Calculated properties

[transition-state theory on HSE06-D3(BJ)//r2SCAN+rVV10] a-Al2O3 slab with 7.2 surface OH per nm², reaction MoF6 → MoF5* + F* at a full inhibitor layer of butylphosphonic acid (bound by BuPO3H2 + OH* → PC4H10O3* + H2O; 5.4 per nm²), less one molecule per cell,, 10 Pa gas pressure, 1.11 nm² cell (remark: not checked against measurements; a higher saddle may lie on the way; an unconfirmed saddle; one patch of a glass that a learned potential made; the product can fall back, so it assumes a further step that takes 1 s; the reference layer relaxed to a lower form; the slab has a lower form; with estimated vibrations): log10 of the net rate per site in s⁻¹, ignoring competing reactions (250 °C) = -6.5, log10 of the net rate per site in s⁻¹, ignoring competing reactions (400 °C) = -6.4, log10 of the net rate per site in s⁻¹, ignoring competing reactions (550 °C) = -7.5
[transition-state theory on HSE06-D3(BJ)//r2SCAN+rVV10] a-SiO2 slab with 4.1 surface OH per nm², reaction O-H* + Hf(MeCp)2Me(OMe) → O-Hf(MeCp)2(OMe)* + CH4 (Hf(MeCp)2Me(OMe) = methoxo(methyl)bis(methylcyclopentadienyl)hafnium) at a full inhibitor layer of acetic acid (bound by AcOH + OH* → C2H3O2* + H2O; 3.4 per nm²), 10 Pa gas pressure, 1.45 nm² cell (remark: not checked against measurements; a spectator ligand has slipped on or left its metal; one patch of a glass that a learned potential made; the slab has a lower form; with estimated vibrations): log10 of the net rate per site in s⁻¹, ignoring competing reactions (150 °C) = -15.5, log10 of the net rate per site in s⁻¹, ignoring competing reactions (250 °C) = -13.2, log10 of the net rate per site in s⁻¹, ignoring competing reactions (350 °C) = -11.7
[transition-state theory on r2SCAN+rVV10] clean molybdenum (110) surface, reaction MoO2Cl2 → MoO2Cl* + Cl* at a full inhibitor layer of methanesulfonic acid (bound by MeSO3H → CH3SO3* + ½ H2; 5.9 per nm²), 10 Pa gas pressure, 1.54 nm² cell (remark: not checked against measurements; from a constrained structure, not a true saddle; includes a rearrangement of the surface; the inhibitors move aside, over an unknown barrier; the product can fall back, so it assumes a further step that takes 1 s; the top may be a constrained point on the way into the layer; with estimated vibrations): log10 of the net rate per site in s⁻¹, ignoring competing reactions (250 °C) = -16.7, log10 of the net rate per site in s⁻¹, ignoring competing reactions (400 °C) = -16.2, log10 of the net rate per site in s⁻¹, ignoring competing reactions (550 °C) = -15.8
[transition-state theory on r2SCAN+rVV10] clean tungsten (110) surface, reaction HfCp(NMe2)3 → Hf(C5H5)(NMe2)2* + NMe2* (HfCp(NMe2)3 = (cyclopentadienyl)tris(dimethylamido)hafnium) at a full inhibitor layer of trimethoxy(propyl)silane (bound by Si(nPr)(OMe)3 → SiC5H13O2* + CH2O* + ½ H2; 2.0 per nm²), 10 Pa gas pressure, 1.48 nm² cell (remark: not checked against measurements; from a constrained structure, not a true saddle; the final products' energy is unknown; the inhibitors move aside, over an unknown barrier; with estimated vibrations): log10 of the net rate per site in s⁻¹, ignoring competing reactions (150 °C) = -44.9, log10 of the net rate per site in s⁻¹, ignoring competing reactions (250 °C) = -37.6, log10 of the net rate per site in s⁻¹, ignoring competing reactions (350 °C) = -32.7
[transition-state theory on HSE06-D3(BJ)//r2SCAN+rVV10] NH2/NH-terminated amorphous Si3N4 (4.3 NH2/nm², 4.3 NH/nm²), reaction N-H* + HfI4 → N-HfI3* + HI, 10 Pa gas pressure, 1.16 nm² cell (remark: r2SCAN+rVV10 missed its lab check on sticking probabilities; includes a surface proton's move; its edge-sharing tetrahedra may be unusually reactive; one patch of a glass that a learned potential made; other bonds change too; the adsorbed by-product has given its proton to another atom; the slab has a lower form): log10 of the net rate per site in s⁻¹, ignoring competing reactions (150 °C) = -1.1, log10 of the net rate per site in s⁻¹, ignoring competing reactions (250 °C) = 1.4, log10 of the net rate per site in s⁻¹, ignoring competing reactions (350 °C) = 3.0, log10 of the net rate per site in s⁻¹, ignoring competing reactions (450 °C) = 3.7
[transition-state theory on ωB97M-V//r2SCAN+rVV10] a-Ta2O5 slab with 4.7 surface OH per nm², reaction O-H* + Ru(tmm)(CO)3 → O-Ru(CO)3(tmm·H)* (Ru(tmm)(CO)3 = tricarbonyl(trimethylenemethane)ruthenium) at a full inhibitor layer of ethanol (bound by EtOH + OH* → C2H5O* + H2O; 4.7 per nm²), less one molecule per cell,, 10 Pa gas pressure, 1.27 nm² cell (remark: not checked against measurements; one patch of a glass that a learned potential made; the product can fall back, so it assumes a further step that takes 1 s; the slab has a lower form; with estimated vibrations): log10 of the net rate per site in s⁻¹, ignoring competing reactions (150 °C) = -7.6, log10 of the net rate per site in s⁻¹, ignoring competing reactions (250 °C) = -6.8, log10 of the net rate per site in s⁻¹, ignoring competing reactions (350 °C) = -7.8
[transition-state theory on rev-vdW-DF2//r2SCAN+rVV10] bare Ru(0001), reaction Hf(NEtMe)4 → Hf(NEtMe)3* + NEtMe* (Hf(NEtMe)4 = tetrakis(ethylmethylamido)hafnium) at a full inhibitor layer of ethanol (bound by EtOH → C2H5O* + ½ H2; 5.7 per nm²), 1.57 nm² cell, gas at 10 Pa (remark: not checked against measurements; a product has no bond to the surface, and might desorb; an unconfirmed saddle; includes a rearrangement of the surface; the inhibitors move aside, over an unknown barrier; with estimated vibrations): log10 of the net rate per site in s⁻¹, ignoring competing reactions (150 °C) = -29.5, log10 of the net rate per site in s⁻¹, ignoring competing reactions (250 °C) = -25.2, log10 of the net rate per site in s⁻¹, ignoring competing reactions (350 °C) = -22.2
[transition-state theory on rev-vdW-DF2//r2SCAN+rVV10] native copper oxide modeled as Cu2O(100) with 5.6 bridging OH nm⁻², reaction OH* + BuPO3H2 → O2P(OH)Bu* + H2O (BuPO3H2 = butylphosphonic acid), 10 Pa gas pressure, 1.43 nm² cell (remark: this method missed its lab check on sticking probabilities): log10 of the net rate per site in s⁻¹, ignoring competing reactions (150 °C) = 4.3, log10 of the net rate per site in s⁻¹, ignoring competing reactions (250 °C) = 4.2, log10 of the net rate per site in s⁻¹, ignoring competing reactions (350 °C) = 3.7, log10 of the net rate per site in s⁻¹, ignoring competing reactions (450 °C) = 2.9
[transition-state theory on r2SCAN+rVV10] a-HfO2 slab with 6.7 surface OH per nm², reaction [C6H5N]H* + Hf(NMe2)4 → [C6H5N]Hf(NMe2)3* + HNMe2 (Hf(NMe2)4 = tetrakis(dimethylamido)hafnium) at a full inhibitor layer of aniline (bound by aniline + OH* → C6H6N* + H2O; 4.2 per nm²), 10 Pa gas pressure, 1.19 nm² cell (remark: not checked against measurements; a higher saddle may lie on the way; an unconfirmed saddle; one patch of a glass that a learned potential made; with estimated vibrations): log10 of the net rate per site in s⁻¹, ignoring competing reactions (150 °C) = -18.6, log10 of the net rate per site in s⁻¹, ignoring competing reactions (250 °C) = -16.3, log10 of the net rate per site in s⁻¹, ignoring competing reactions (350 °C) = -14.7
[transition-state theory on rev-vdW-DF2//r2SCAN+rVV10] clean copper (111) surface, reaction Hf(NMe2)4 → Hf(NMe2)3* + NMe2* (Hf(NMe2)4 = tetrakis(dimethylamido)hafnium) at a full inhibitor layer of 1,3-dimethylimidazol-2-ylidene (bound by IMe → C5H7N2* + ½ H2; 3.4 per nm²), less one molecule per cell,, 10 Pa gas pressure, 1.48 nm² cell (remark: not checked against measurements; the inhibitors move aside, over an unknown barrier; the product can fall back, so it assumes a further step that takes 1 s; with estimated vibrations): log10 of the net rate per site in s⁻¹, ignoring competing reactions (150 °C) = -38.6, log10 of the net rate per site in s⁻¹, ignoring competing reactions (250 °C) = -34.7, log10 of the net rate per site in s⁻¹, ignoring competing reactions (350 °C) = -32.1
[transition-state theory on optB88-vdW//r2SCAN+rVV10] clean (001) surface of C54-TiSi2, reaction C4H10O3P* → C4H10O2P* + O* at a full inhibitor layer of butylphosphonic acid (bound by BuPO3H2 → PC4H10O3* + H*; 3.8 per nm²), simulation cell cross-section 1.57 nm² (remark: r2SCAN+rVV10 missed its lab check on layers' densities and losses; a higher saddle may lie on the way; faster ways of decomposing weren't searched; the product can fall back, so it assumes a further step that takes 1 s; the products may lie far above their lowest places; the slab has a lower form): log10 of the net rate per site in s⁻¹, ignoring competing reactions (150 °C) = -5.4, log10 of the net rate per site in s⁻¹, ignoring competing reactions (250 °C) = -2.8, log10 of the net rate per site in s⁻¹, ignoring competing reactions (350 °C) = -2.3, log10 of the net rate per site in s⁻¹, ignoring competing reactions (450 °C) = -2.0
[transition-state theory on optB88-vdW//r2SCAN+rVV10] a-TiO2 slab with 4.1 surface OH per nm², reaction C4H12NOSi* + H* → C4H13NOSi at a full inhibitor layer of bis(dimethylamino)dimethylsilane (bound by SiMe2(NMe2)2 + H* → SiC4H12N* + C2H7N; 2.0 per nm²), simulation cell cross-section 1.46 nm² (remark: r2SCAN+rVV10 missed its lab check on layers' densities and losses; a higher saddle may lie on the way; one patch of a glass that a learned potential made; the loss may only thin the layer): log10 of the net rate per site in s⁻¹, ignoring competing reactions (150 °C) = 1.8, log10 of the net rate per site in s⁻¹, ignoring competing reactions (250 °C) = 4.5, log10 of the net rate per site in s⁻¹, ignoring competing reactions (350 °C) = 5.7, log10 of the net rate per site in s⁻¹, ignoring competing reactions (450 °C) = 6.6
[transition-state theory on ωB97M-V//r2SCAN+rVV10] Si0.5Ge0.5(100)-2×1 surface with one hydrogen atom bonded to each end of every dimer, reaction Si-H* + Si2H6 → Si-SiH2(SiH3)* + H2, 10 Pa gas pressure, 1.22 nm² cell (remark: r2SCAN+rVV10 missed its lab check on sticking probabilities; one random arrangement of the alloy; other bonds change too; with estimated vibrations): log10 of the net rate per site in s⁻¹, ignoring competing reactions (150 °C) = -24.0, log10 of the net rate per site in s⁻¹, ignoring competing reactions (250 °C) = -19.2, log10 of the net rate per site in s⁻¹, ignoring competing reactions (350 °C) = -16.0, log10 of the net rate per site in s⁻¹, ignoring competing reactions (450 °C) = -13.6
[transition-state theory on rev-vdW-DF2//r2SCAN+rVV10] clean (100)-oriented TiN surface, reaction Ru(EtCp)(dmpd) → C14H19Ru* + H* (by C-H scission, with the H going to the surface's N; Ru(EtCp)(dmpd) = (2,4-dimethylpentadienyl)(ethylcyclopentadienyl)ruthenium), 10 Pa gas pressure, 1.16 nm² cell (remark: this method missed its lab check on sticking probabilities; the product can fall back, so it assumes a further step that takes 1 s; with estimated vibrations): log10 of the net rate per site in s⁻¹, ignoring competing reactions (150 °C) = -12.6, log10 of the net rate per site in s⁻¹, ignoring competing reactions (250 °C) = -12.8, log10 of the net rate per site in s⁻¹, ignoring competing reactions (350 °C) = -13.0, log10 of the net rate per site in s⁻¹, ignoring competing reactions (450 °C) = -13.0
[transition-state theory on optB88-vdW//r2SCAN+rVV10] w-CoO(0001) with a bridging OH density of 5.7 × 10¹⁴ cm⁻² (Co native oxide model), reaction O-H* + SiMe3(NMe2) → O-SiMe3* + HNMe2 (SiMe3(NMe2) = (dimethylamino)trimethylsilane), 10 Pa gas pressure, 1.40 nm² cell (remark: r2SCAN+rVV10 missed its lab check on sticking probabilities; a lower path may exist; the saddle may be that of another motion; this method nearly closes the oxide's gap; with estimated vibrations): log10 of the net rate per site in s⁻¹, ignoring competing reactions (150 °C) = -2.1, log10 of the net rate per site in s⁻¹, ignoring competing reactions (250 °C) = -2.2, log10 of the net rate per site in s⁻¹, ignoring competing reactions (350 °C) = -2.2, log10 of the net rate per site in s⁻¹, ignoring competing reactions (450 °C) = -2.2